{"compound": "cobalt at the (11-22)[1-100] symmetric tilt grain boundary in hcp ruthenium", "system": "X_Ru substitutional at the GB, distance to GB plane 1.2 Å, one X atom per 0.95 nm²", "method": "r²SCAN", "remark": "this method missed its lab check", "E_seg vs. substitutional solute in bulk Ru (E_seg < 0: segregation favored) [eV]": -0.16}
{"compound": "Ti at the coincidence interface of Ru(0001) with Ti-terminated TiN(111)", "system": "one solute per 1.01 nm² of interface, lattice-matched at 16:13 surface cells with a 13.9° twist, mismatch strain of 0.3% and 0.3% taken up by TiN", "method": "r²SCAN", "remark": "not checked against measurements; an idealized interface, with no sites tried inside the TiN", "min E_seg vs. substitutional solute in bulk Ru (E_seg < 0: segregation favored) [eV]": -0.21}